Computed values

hexagonal Mg₃Y₃AgZn₂(101̄0) slab (P6̄2m, no. 189), 19.4 Å film; GGA-PBEsol; surface energy 1.33 J/m2